Calculated properties

Task: estimate the r²SCAN result for hexagonal Mo3N4W (P-6m2, No. 187).
Answer: incompressibility 373 GPa

Task: estimate the r²SCAN result for rhombohedral CCaN2 (R-3m, No. 166) (at a pressure of 5 GPa).
Answer: ΔV/V_0 -6.021 %

Task: estimate the AM05 result for zinc-blende SZn (at a pressure of 9 GPa).
Answer: calculated minimum direct band gap 2.579 eV
Experiment gives SZn (zincblende, F-43m) at ambient pressure a band gap of 3.68 eV (300 K).

Q: What does PBEsol give for rock-salt BrNa (Fm-3m, No. 225)?
A: The calculated E_gap is 4.08 eV.
As measured, it has a band gap of 7.5 eV (NaCl structure).